Simulation summary

| formula | space group | theory | remark | formation enthalpy [eV atom⁻¹] |
|---|---|---|---|---|
| Cu2InBS4 | I-4, tetragonal | PBEsol+D3 | doubtful: it includes the strain energy of another functional's geometry | -0.52 |
| MgYAuAg | F-43m, cubic | r²SCAN | - | -0.58 |
| SrPtZn2Si | I4mm, tetragonal | PET-OMAD-S (machine-learned potential) | - | -0.54 |
| HgIn2SeTe3 | P1 | HSE | - | -0.46 |
| Sr2AuAs | R3m | r2SCAN+D3(BJ) | - | -1.02 |
| Ba2SrIn2P4 | C2/m | r²SCAN | - | -1.00 |
| Al2CS | I-42d, tetragonal | RPA@r2SCAN | - | -0.85 |
| MgHg4Se5 | I-4m2, tetragonal | BLYP+D3(BJ) | - | -0.48 |